Calculated properties

| Compound | Case | Method | Result |
|---|---|---|---|
| single gas-phase pair of neutral Na and Zr atoms | μ < 0 if Zr is δ−, lowest-energy electronic solution found | scalar-relativistic r2SCAN | electric dipole moment at an internuclear distance of 0.5 Å 4.63 D; electric dipole moment at an internuclear distance of 0.6 Å 2.24 D; electric dipole moment at an internuclear distance of 0.7 Å 2.24 D; electric dipole moment at an internuclear distance of 0.8 Å 2.11 D; electric dipole moment at an internuclear distance of 0.9 Å 1.65 D; electric dipole moment at an internuclear distance of 1 Å 1.22 D |
| single gas-phase pair of neutral S and Sr atoms | μ < 0 if Sr is δ−, lowest-energy electronic solution found | scalar-relativistic r2SCAN | electric dipole moment at an internuclear distance of 1.1 Å 1.05 D; electric dipole moment at an internuclear distance of 1.2 Å 1.44 D; electric dipole moment at an internuclear distance of 1.3 Å 1.08 D; electric dipole moment at an internuclear distance of 1.4 Å -1.27 D; electric dipole moment at an internuclear distance of 1.5 Å 0.19 D; electric dipole moment at an internuclear distance of 1.6 Å 1.45 D |
| gaseous RhI | name: rhodium monoiodide | ωB97M-V without VV10//ωB97X-D3(BJ) | dipole moment μ 5.28 D |
| gaseous ZnC12H19NO, the monomer of Zn2(C10H14NO)2(Et)2 (C10H14NO has SMILES Cc1cccc(CC(C)(C)[O-])n1) | from the crystal with space group P1, 1 formula unit per primitive cell | rev-vdW-DF2 | μ 5.37 D |
| gaseous SnC6ClH16N, the monomer of Sn2(NEt2)2(Me)4Cl2 | from the crystal with space group C2/c, 4 formula units per primitive cell | rev-vdW-DF2 | μ 2.91 D |
| gaseous GeCl3I | name: trichloroiodogermane | ωB97M-V without VV10//ωB97X-D3(BJ) | dipole moment μ 1.03 D |
| gaseous SiHI2OCHO | - | ωB97X-D3(BJ) | μ 1.81 D |
| gaseous Hf(N(SiH3)2)Cl3 | - | ωB97X-D3(BJ) | μ 2.63 D |